Computed values

When near-interfacial H_i defect in an a-La₂O₃/a-SiO₂ stack (depth of 4.2 Å in amorphous SiO₂ from interface 1, 1 O neighbor(s) in charge state +1, 1 Si neighbor(s) in charge state -1) is calculated with HISS (remark: one site in one model; a metastable level in HSE06; not converged with the cell's size; its depth differs with its charge; the same calculation in HSE06 missed its lab check), the (+1/0) charge transition level above the VBM of amorphous La₂O₃ is 4.86 eV.